Calculated properties

formula; functional; remark; result
InP/In₀.₄₃₇₅Al₀.₅₆₂₅As₀.₆₂₅P₀.₃₇₅, pseudomorphic on InP(110); HSE06+SOC; -; "conduction band offset ΔE_c (positive if lower in the first layer) 0.353 eV; valence band offset ΔE_v (positive if lower in the second layer) -0.087 eV; theoretical band gap of the first layer 1.384 eV; theoretical band gap of the second layer 1.650 eV"
SrHf₀.₂₅Sn₀.₇₅O₃/Ba₀.₅Sr₀.₅TiO₃, pseudomorphic on Ba₀.₅Sr₀.₅TiO₃(001); a dielectric-dependent hybrid+SOC; this method failed a lab check: barrier for electrons; conduction band offset ΔE_c (positive if lower in the first layer) -1.338 eV
β-Al₁.₅Ga₀.₅O₃/β-Ga₂O₃, pseudomorphic on β-Al₁.₅In₀.₂₅Ga₀.₂₅O₃(010); a dielectric-dependent hybrid+SOC; this method failed a lab check: barrier for holes; valence band offset ΔE_v (positive if lower in the second layer) -0.159 eV
Im-3m K(110) on Pnma LaLuO3(001); r²SCAN+rVV10; -; "shortest interatomic distance across the interface 2.59 Å; interface dipole potential 0.15 eV"
orthorhombic W₂C(101)/cubic Ca(111); r²SCAN+rVV10; -; "separation work 2.65 J m-2; shortest interatomic distance across the interface 2.48 Å; contact potential across the interface 1.15 eV"
Cr(110)–1L MoSe₂ interface; r²SCAN+rVV10 with HSE06 band edges; this method failed a lab check: a barrier's change between two contacts, against spectra; "Schottky barrier Φ_n 0.809 eV; Schottky barrier Φ_p 0.996 eV"
trigonal Si₃N₄(101̄0)/rutile IrO₂(100), which rearranged; r²SCAN+rVV10; "carriers leaked into the film; this method missed its lab check"; optical dielectric constant of the film along the surface normal 4.07
YSb in contact with Si(001); r2SCAN; -; interface energy E_int 0.78 J m-2
SnSe₂/ZrSe₂ heterobilayer; r²SCAN+rVV10 with HSE06 band edges; this method failed a lab check: barrier for holes; valence band offset ΔE_v (positive if lower in the top layer) 0.525 eV
tetragonal TiAl(110)/orthorhombic RuP₂(101) stack; r²SCAN+rVV10 with HSE06 band edges; this method failed a lab check: a barrier's change between two metals on one substrate; "Schottky barrier Φ_n 0.27 eV; Schottky barrier Φ_p 0.78 eV"
tetragonal MgSiAs₂(110)/tetragonal CdSiAs₂(110) heterojunction, lattice match 2; r²SCAN+rVV10; this method missed its lab check; "valence band offset ΔE_v (positive if lower in the substrate) -0.32 eV; conduction band offset ΔE_c (positive if lower in the substrate) 0.01 eV"
a-In₀.₈Mg₀.₂O₁.₄/1L WSe₂ interface; dielectric-dependent PBE0; "a learned potential made the glass; this method failed its lab check"; theoretical gate dielectric bandgap 2.831 eV
ZrIr₃ in contact with AlGaSb₂(001); r²SCAN with HSE06 band edges; this method failed its lab check; "Schottky barrier Φ_n 0.41 eV; Schottky barrier Φ_p 0.44 eV"
orthorhombic CaZrO₃(001)/palmierite-type Ba₃V₂O₈(011̄2); r²SCAN+rVV10; -; "separation work 1.16 J m-2; shortest interatomic distance across the interface 2.40 Å; interface dipole potential 0.85 eV"
P21/m Pt6Si5(001) on P-3m1 La2O2Se(0001); r²SCAN+rVV10; this method failed a lab check: work of separation; separation work 1.66 J m-2
α-Pt₂Si(112)/orthorhombic InGaN₂(100) [wurtzite (11-20)]; r²SCAN+rVV10; -; "shortest interatomic distance across the interface 1.75 Å; interface dipole potential 1.22 eV"
AlP/AlAs, pseudomorphic on AlP₀.₇₅Sb₀.₂₅(001); HSE06+SOC; -; "conduction band offset ΔE_c (positive if lower in the first layer) 0.409 eV; valence band offset ΔE_v (positive if lower in the second layer) -0.364 eV; theoretical band gap of the first layer 1.908 eV; theoretical band gap of the second layer 1.953 eV"
V2C on GaN(10-10); r²SCAN with HSE06 band edges; this method failed its lab check; "Schottky barrier Φ_n 0.63 eV; Schottky barrier Φ_p 2.52 eV"
WP₂ in contact with H-terminated diamond(001); r2SCAN; -; interface energy E_int 1.74 J m-2
orthorhombic As₂O₅(100)/cubic Si(100); r²SCAN+rVV10; -; "separation work 3.36 J m-2; shortest interatomic distance across the interface 1.56 Å; interface dipole potential 1.31 eV"
cubic Gd₂O₃(110)/cubic Y₂O₃(110) heterojunction; r²SCAN+rVV10 with HSE06 band edges; 4f levels left out; "valence band offset ΔE_v (positive if lower in the substrate) 0.19 eV; conduction band offset ΔE_c (positive if lower in the substrate) -0.09 eV"
Ta2Ni on BP(001); r2SCAN; -; interface energy E_int 1.18 J m-2
Mo3Au on amorphous Al2O3; r2SCAN; "a learned potential made the glass; this method failed a lab check: effective work function on HfO₂"; metal gate effective work function 4.247 eV
In0.0625Ga0.9375P/Al0.375Ga0.625As0.25P0.75 on AlAs0.125P0.875(001); HSE06+SOC; -; "conduction band offset ΔE_c (positive if lower in the first layer) -0.119 eV; valence band offset ΔE_v (positive if lower in the second layer) 0.070 eV; theoretical band gap of the first layer 2.141 eV; theoretical band gap of the second layer 2.092 eV"